Crystal	Case	Method	Result
CHCHCCH adsorbed on Mo(110)	-	rev-vdW-DF2	shortest C-Mo distance (adsorbate C, surface Mo) 2.16 Å; max. C-H bond length (adsorbate) 1.13 Å; length of the longest C-C bond within the adsorbed species 1.45 Å
BuSH adsorbed on hydroxylated monoclinic HfO2(-111), with 2.3 terminal OH and 2.3 bridging OH per nm²	0.76 intact molecules per nm²	r²SCAN+rVV10	shortest adsorbate–surface S–Hf distance 2.85 Å; smallest H-acceptor separation among adsorbate-donated S-H···O hydrogen bonds 1.87 Å; largest change in S-H bond length on adsorption 0.024 Å